We ran BEEF-vdW on RhB in I41md and found that its average volume per atom is 10 Å3/atom.